First-principles data

Compound	Case	Theory	Remark	Result
additional F atom in a-Cu50Ta50	one simulated sample, most stable site, local environment of Ta at 2.11, 2.15, 2.24 and 2.57 Å, neglecting zero-point motion	r²SCAN	not checked against measurements; a learned potential made the glass	energy of solution per solute atom at the most favorable site with respect to gas-phase F2 -2.79 eV
additional S atom in a-Ru50Ta50	in one cell, at the most stable site, with nearby atoms Ru 2.26, Ru 2.27, Ru 2.36, Ta 2.36, Ta 2.52, Ta 2.53, Ru 2.63 Å away, without zero-point energy	RPBE on rescaled r2SCAN geometries	not checked against measurements; a learned potential made the glass	lowest site solution energy per atom referenced to gaseous S2 in its triplet state -1.27 eV